Calculated properties

PET-OMat-S (machine-learned potential) run on ScPd2Ag in P4/mmm finished: volume = 17 Å³ per atom
r2SCAN meta-GGA run on CuGa3As2Se2 in P-4m2, No. 115, lattice fixed to that of CuAl3As2Se2 finished: theoretical smallest valence-to-conduction band gap at the same k-point = 0.308 eV
r2SCAN meta-GGA run on Ga5N3As2 in R3m, No. 160 finished: enthalpy of formation = -0.2 eV per atom
DFT (PBEsol) run on RbAgS in P-6m2, No. 187 finished: minimum optical phonon frequency ω_min at the Γ point (imaginary modes negative) = 76.98 1/cm
DFT-LDA run on NbAgCu4 in F-43m, No. 216 finished: enthalpy of formation = 0.1 eV per atom
HSE06 hybrid DFT run on ZnAu2Al in P4/mmm, No. 123 finished: B_0 = 128 GPa
HSE06 hybrid DFT run on Cs2KCu3As2 in R-3m, No. 166 (remark: doubtful) finished: electron effective mass m* = 0.30 m₀
r2SCAN meta-GGA run on Ba2Cd2O2SeTe in P3m1 (remark: without LO-TO splitting) finished: maximum zone-center phonon frequency (no LO-TO splitting) = 504 1/cm
r²SCAN+SOC run on TaW2VP4 in P-6m2 finished: volume = 14 Å³ per atom
optB86b-vdW run on CsIrSe2 in P-3m1, No. 164 finished: minimum optical phonon frequency ω_min at the Γ point (imaginary modes negative) = 54.57 1/cm
r²SCAN+rVV10 run on ordered Sb2Te0.5Se2.5 in Cm, No. 8 (remark: doubtful: it includes the strain energy of another functional's geometry) finished: enthalpy of formation = -0.3 eV per atom
r2SCAN meta-GGA run on BaSr2NiO4 in C2/c, No. 15 finished: minimum optical phonon frequency ω_min at the Γ point (imaginary modes negative) = -327.2 1/cm
HSEsol run on CaHgNi4 in F-43m finished: theoretical energy band gap = 0.0 eV
HISS+SOC run on ordered Ba0.5Sr0.5Fe2PAs in Amm2, No. 38 finished: volume = 18 Å³ per atom
SevenNet-l3i5 (machine-learned potential) run on K2CdSnS4 in C2, No. 5 (remark: without LO-TO splitting) finished: maximum zone-center phonon frequency (no LO-TO splitting) = 323 1/cm
HSE06 hybrid DFT run on Ag3TaSSe3 in R3m, No. 160 finished: theoretical energy band gap = 2.5 eV